Calculated properties

| compound | case | functional | remark | q(E_F = E_VBM), GaN [e] | q(E_F = E_CBM), GaN [e] |
|---|---|---|---|---|---|
| an N vacancy with added 2 H near the interface of Al2O3 on GaN(0001) | 4.1 Å into the GaN from interface 1, the Ga face, (0001), of GaN against Al2O3 | DFT-HSE06 | one site in one model; shallow levels aren't counted | 3 | -1 |
| O_i at the SiO2/GaN interface for both polarities of GaN | 0.2 Å into the GaN from interface 1, the Ga face, (0001), of GaN against SiO2, bonded to 2 Ga + 1 N at charge +2, bonded to 3 Ga at charge -2 | DFT-HSE06 | one site in one model; shallow levels aren't counted | 1 | -2 |